DFT results

Task: estimate the HSE06-D3(BJ)//r²SCAN+rVV10 with a CCSD(T) cluster correction result for the reaction N-H* + AlMe2(OiPr) → N-AlMe(OiPr)* + CH4 (first ligand exchange) on Si(100)-2×1 surface with one NH2 and one H per dimer and all NH2 groups aligned on one side of the row (cell area 1.18 nm²) (remark: not checked against measurements).
Answer: reactant adsorption energy (negative if bound) -1.66 eV, ΔE_rxn (separated reactants → separated products) -1.49 eV, ΔE (separated reactants → adsorbed products, before desorption) -1.70 eV and ΔE for desorption of the volatile product 0.20 eV

Q: What does HSE06-D3(BJ)//r²SCAN+rVV10 give for the reaction O-SiMe3* + AlMe3 → O-AlMe2* + SiMe4 (inhibitor's displacement; following O-H* + SiMe3(NMe2) → O-SiMe3* + HNMe2; the grafted Si is bonded to one O of the surface) on hydroxylated α-Al2O3(0001), with 15.3 bridging OH per nm² (1.37 nm² cell) (remark: not checked against measurements)?
A: The adsorption energy before reaction (negative if bound) is -0.73 eV and the reaction energy from separated reactants to separated products, best site found is -1.41 eV.

Task: estimate the HSE06-D3(BJ)//r²SCAN+rVV10 with a ωB97M-V cluster correction result for the reaction H(g) + Cl* → HCl(g) (abstraction by a radical) at a surface Si atom on Cl-covered Si(001)-2×1, with one Ge atom just under the site (2.36 nm² cell) (remark: not checked against measurements).
Answer: adsorption energy before reaction (negative if bound) 0.02 eV, ΔE_rxn from the separated reactants to the separated products -0.27 eV, reaction energy ΔE, separated reactants → adsorbed products (before desorption) -0.48 eV and energy cost of desorbing the gaseous product from the surface 0.22 eV

Task: estimate the r²SCAN+rVV10 result for the reaction SiH4(g) → SiH3* + H* (dissociative adsorption) at the two atoms of one dimer (bare Ge and bare Ge) on otherwise Cl-covered Ge(001)-2×1 (2.56 nm² cell) (remark: not checked against measurements; the adsorbed state is at another site).
Answer: adsorption energy before reaction (negative if bound) -0.73 eV

Task: estimate the ωB97M-V//r²SCAN+rVV10 result for the ligand transfer F* + Sn(acac)2 → acac* + SnF(acac), which hands acac to a top In atom (originally bonded to 6 F) on InF3(01-12) slab (1.17 nm² supercell) (remark: not checked against measurements; crowded by its periodic images).
Answer: adsorption energy before reaction (negative if bound) -1.83 eV

Q: What does HSE06-D3(BJ)//r²SCAN+rVV10 give for the reaction PH3(g) → PH2* + H* (dissociative adsorption; PH2 goes to the Si atom and H to the C atom) at an atom of a step's edge and the lower terrace's nearest (bare C and bare Si) on bilayer-stepped 4H-SiC(0001), otherwise H-saturated (2.62 nm² supercell) (remark: not checked against measurements)?
A: The adsorption energy before reaction (negative if bound) is -1.82 eV and the energy change on going from the separated reactants to the product is -3.97 eV.

Task: estimate the HSE06-D3(BJ)//r²SCAN+rVV10 result for the ligand transfer F* + HCl → Cl* + HF, which hands Cl to a top Si atom (originally bonded to 3 O and 1 F) on non-crystalline SiO2 with 4.1 F atoms per square nanometre (1.45 nm² supercell) (remark: not checked against measurements; one patch of a glass that a learned potential made).
Answer: adsorption energy before reaction (negative if bound) -0.31 eV, ΔE_rxn (separated reactants → separated products) 0.47 eV, reaction energy before product desorption, relative to the separated reactants 0.22 eV and desorption energy of the gaseous reaction product 0.25 eV

Q: What does ωB97M-V//r²SCAN+rVV10 give for the reaction OH* + EtSH → SEt* + H2O (surface group's replacement) on hydroxylated m-HfO2(-111), OH_t = 2.3 nm⁻² and OH_br = 2.3 nm⁻² (t = terminal, br = bridging) (1.31 nm² supercell) (remark: not checked against measurements)?
A: The adsorption energy before reaction (negative if bound) is -1.10 eV, the ΔE_rxn from the separated reactants to the separated products is 0.06 eV, the reaction energy from separated reactants to separated products, best site found is -0.18 eV, the reaction energy ΔE, separated reactants → adsorbed products (before desorption) is -1.02 eV and the energy cost of desorbing the gaseous product from the surface is 1.07 eV.

Q: What does r²SCAN+rVV10 give for the reaction Al(CH3)3(g) → Al(CH3)2* + CH3* (dissociative adsorption; Al(CH3)2 goes to the P atom and CH3 to the Ga atom) at two bonded surface atoms (bare Ga and bare P) on clean GaP(110) surface (cell area 1.25 nm²) (remark: not checked against measurements)?
A: The reactant adsorption energy (negative if bound) is -1.33 eV and the relative energy of the product (non-interacting reactants taken as zero) is -1.51 eV.

Q: What does ωB97M-V//r²SCAN+rVV10 give for the ligand transfer F* + Al(CH3)3 → CH3* + AlF(CH3)2, which hands CH3 to a top Al atom (originally bonded to 5 F) on α-AlF3(11-20) slab (1.39 nm² supercell) (remark: not checked against measurements)?
A: The adsorption energy before reaction (negative if bound) is -1.98 eV, the ΔE_rxn (separated reactants → separated products) is -0.34 eV, the reaction energy before product desorption, relative to the separated reactants is -2.15 eV and the desorption energy of the gaseous reaction product is 1.81 eV.

Q: What does rev-vdW-DF2//r²SCAN+rVV10 give for the reaction BH3 → BH2* + H* (dissociative adsorption) on adsorbate-free TiN(100) (1.16 nm² supercell) (remark: not checked against measurements)?
A: The adsorption energy before reaction (negative if bound) is -2.35 eV and the energy change on going from the separated reactants to the product is -1.17 eV.

Q: What does rev-vdW-DF2//r²SCAN+rVV10 give for the reaction N-H* + Hf(NMe2)4 → N-Hf(NMe2)3* + HNMe2 (first ligand exchange) on AlN(10-10) passivated with NH2 on Al and H on N, one on each top-layer atom (0.93 nm² supercell) (remark: not checked against measurements)?
A: The adsorption energy before reaction (negative if bound) is -0.82 eV, the ΔE_rxn from the separated reactants to the separated products is -0.56 eV, the reaction energy from separated reactants to separated products, best site found is -0.67 eV, the reaction energy ΔE, separated reactants → adsorbed products (before desorption) is -0.84 eV and the energy cost of desorbing the gaseous product from the surface is 0.28 eV.

Task: estimate the r²SCAN+rVV10 result for the etch step CF4(g) → CF3 (on 1 O) + F (on 2 In) (CF4 breaking its C-F bond) on bare bixbyite In2O3(111) (1.78 nm² cell) (remark: not checked against measurements).
Answer: reactant adsorption energy (negative if bound) -0.34 eV and E_rxn (product minus isolated reactants) -2.32 eV

Q: What does rev-vdW-DF2//r²SCAN+rVV10 give for the reaction Ru(EtCp)2 → C14H17Ru* + H* (dissociative adsorption) on unpassivated Ru(0001) surface (1.01 nm² supercell) (remark: not checked against measurements)?
A: The adsorption energy before reaction (negative if bound) is -1.39 eV, the energy change on going from the separated reactants to the product is -1.22 eV and the reaction energy relative to the separated reactants, product at the best site found is -1.30 eV.

Q: What does RPBE//r²SCAN+rVV10 give for the reaction O-ZnEt* + O3 → O-Zn(CH2CH2-OOOH)* (oxidant's insertion; following O-H* + ZnEt2 → O-ZnEt* + C2H6; the grafted Zn is bonded to one O and one OH of the surface) on hydroxylated wurtzite ZnO(0001) with 5.6 bridging OH/nm² (1.08 nm² supercell) (remark: not checked against measurements; an electron probably moves on adsorption; its electronic state is in doubt; the polar slab has an unscreened field; the surface has already gained unpaired spins)?
A: The adsorption energy before reaction (negative if bound) is -0.54 eV.

Q: What does rev-vdW-DF2//r²SCAN+rVV10 give for the reaction aniline → NHPh* + H* (dissociative adsorption) on bare Co(0001) (0.84 nm² cell) (remark: not checked against measurements)?
A: The adsorption energy before reaction (negative if bound) is -1.82 eV, the energy change on going from the separated reactants to the product is -1.42 eV and the reaction energy relative to the separated reactants, product at the best site found is -1.83 eV.